How well do first-principles methods describe NiAs-type CoSe?

Density. Calculations give 7.42 g/cm³ with r2SCAN+rVV10 and 7.32 g/cm³ with r2SCAN. In the lab it is 7.647 g/cm³ (B8), 7.65 g/cm³ (288 to 298 K), 7.56 g/cm³ (freboldite, X-ray density) and 7.7 g/cm³ (freboldite, calculated from X-ray cell).

Cohesive energy. Calculations give 4.08 eV/atom with r2SCAN+rVV10 and 3.85 eV/atom with r2SCAN. Measurements give 721 kJ/mol, or 3.74 eV per atom (heats of formation).

Formation energy. Calculations give -0.236 eV/atom with r2SCAN+rVV10 and -0.219 eV/atom with r2SCAN. In the lab it is -14.6 kcal/mol, or -0.317 eV/atom (formation enthalpy, 298 K).